* orthorhombic TiGeO4 (Cmmm, orthorhombic), uniaxial strain ε = -1.5% along [001]: rigid-ion Morse (force field) strain energy 3.022 meV/atom, σ (uniaxial, tension positive) -6.575 GPa
* SrBiPO6 (P312): DFT (PBEsol) average electron effective mass 0.45 m_0